In experiments on undoped HfO2 (phase not stated), the band gap is 5.9 eV. HSE03 gives the point defect Vac_{O}× (3-fold site) in hafnium(IV) oxide (HfO₂) (Pca2₁) (24-atom simulation cell) a computed widest band gap in the vicinity of the Fermi level of 3.270 eV and a computed energy separation between the highest filled and lowest empty states of 1.933 eV.
MACE-MPA-0 (machine-learned potential) predicts that the (10-10) surface of TiSiC2 (P63mc) (14.0 Å film) has a surface energy σ of 1.91 J/m^2.
PBE predicts that a (110)-oriented surface of aluminum orthotantalate (AlTaO₄) (I4₁md) (6.9 Å thick layer) has an electron affinity χ of 4.58 eV.
rigid-ion Morse (force field) gives CoNiTiSnO₆ (R3) a mean atomic volume of 10.9 Å3/atom.
MACE-MPA-0 (machine-learned potential) gives the point defect Au_{Co} in TiNbCo₄ (F4̄3m) (site fraction 1/16) an energy of substitution of 0.90 eV.
PBE predicts that a free-standing 2D crystal of W₂MoS₆ (Cm) (1-layer slab) has an electron affinity χ of 3.95 eV.
RPBE gives Cu3Pt (Pm-3m) (remark: doubtful) a Fermi velocity averaged over the Fermi surface of 6.026 10⁵ m/s.
PBEsol gives ordered Sn₀.₅Ge₀.₂₅Si₀.₂₅ (R3m) a min. optical phonon freq. at Γ (imag. as negative) of 43.04 cm^-1.